Simulation summary

AgSe₈Sn₄ (R3̄m, no. 166) was studied in the Boltzmann equation for a metal (on r2SCAN's electron-phonon coupling, with PBEsol's spin-orbit correction), where its mean free path of electrons at 300 K in r2SCAN, with any correction for spin-orbit coupling equals 6.9 nm, its phonon-limited resistivity at 300 K in r2SCAN, with any correction for spin-orbit coupling equals 76.77 μΩ cm, its resistivity at 300 K of a square wire 8 nm wide in r2SCAN, with any correction for spin-orbit coupling equals 110.0 μΩ cm, its Drude lifetime of the electrons at 300 K equals 9.75 fs, its ratio of the highest to the lowest resistivity by direction in r2SCAN, with any correction for spin-orbit coupling equals 2.17 and its phonon-limited resistivity at 300 K along the best direction in r2SCAN, with any correction for spin-orbit coupling equals 62.99 μΩ cm.
Within r2SCAN meta-GGA, Ba₃O₈Ti₃(001) (C2/m, no. 12) is found to have a surface energy of 0.86 J/m2.
Cu₂HgS₂Se₂Si (C2, no. 5) (temperature: 600, carriers: electrons, doping: 19) was studied in r2SCAN meta-GGA, where its mobility of electrons at 600 K by AMSET along the second-best axis equals 139 cm²/(V s), its share of polar phonons in the pure crystal's scattering of electrons at 600 K equals 95 %, its rate at which polar phonons scatter electrons in the pure crystal at 600 K equals 75.3 per ps, its mobility with 10¹⁹ electrons per cm³ at 600 K by AMSET equals 95 cm²/(V s), its conductivity with 10¹⁹ electrons per cm³ at 600 K by AMSET equals 153 S/cm and its peak power factor with electrons at 600 K by AMSET along the best axis equals 4.9 μW/(cm K²).
A15 Nb₃Te was studied in r2SCAN meta-GGA, where its net moment equals 0.00 μB/atom.
Within r2SCAN+D4, TiTeS (P3m1) is found to have a bulk modulus of 30 GPa.
CuGe₂Pd₈ (Immm, no. 71) was studied in r2SCAN meta-GGA, where its energy of formation equals -0.32 eV/atom.
Within G0W0@r2SCAN, CrO₅Pb₂ (C2/m, no. 12) (remark: or more) is found to have a hole mass by G0W0, in the heaviest direction of 50 mₑ.
Within r2SCAN+rVV10, GaLiPo₂ (I4̄2d, no. 122) is found to have an energy of formation of -0.48 eV/atom.
AsInMg₂N₄(010) (Pmn2₁, no. 31) was studied in r2SCAN meta-GGA, where its ionization energy equals 4.80 eV.
Within r2SCAN meta-GGA, CrFeO₆Te (P4₂nm, no. 102) is found to have a density of 5.78 g/cm³, an energy above competing phases of 0 meV/atom and a cohesive energy of 4.71 eV/atom.
anorpiment (As₂S₃) (P1̄, no. 2) was studied in strained cells' levels (r2SCAN, without spin-orbit coupling), where its holes' deformation potential equals 1.2 eV.
In experiments on CSnZr2 (P63/mmc), the density is 7.2 g/cm³ (theoretical density from lattice parameters). Within r2SCAN meta-GGA, CSnZr₂ MAX phase (P6₃/mmc, no. 194) is found to have a density of 7.19 g/cm³, an energy above competing phases of -17 meV/atom, a cohesive energy of 6.44 eV/atom and a states at Fermi level of 0.39 per eV per atom.
Within r2SCAN meta-GGA, ErMoO4Br (P-1) is found to have a lattice thermal conductivity along a at 300 K by the Boltzmann equation in r2SCAN of 1.33 W/(m K), a lattice thermal conductivity along b at 300 K by the Boltzmann equation in r2SCAN of 1.03 W/(m K), a lattice thermal conductivity along c at 300 K by the Boltzmann equation in r2SCAN of 1.27 W/(m K), a free path beyond which half of the heat is carried at 300 K by the Boltzmann equation in r2SCAN of 10.3 nm, a mean lattice thermal conductivity with one isotope of each element at 300 K by the Boltzmann equation in r2SCAN of 1.28 W/(m K) and a share of the heat-carrying phonons' scattering that is by four-phonon collisions at 300 K by the Boltzmann equation in r2SCAN of 20.2 %.
Sc2C (P-3m1) was studied in rev-vdW-DF2, where its energy of formation equals -0.49 eV/atom.
GaRh₆Zn₅ (Cmmm, no. 65) was studied in r2SCAN meta-GGA, where its shear modulus equals 89 GPa and its Young's modulus equals 233 GPa.
Within r2SCAN meta-GGA, L12 FeNi₃ is found to have a density of 8.87 g/cm³, an energy above competing phases of -29 meV/atom, a cohesive energy of 4.79 eV/atom and a states at Fermi level of 0.61 per eV per atom.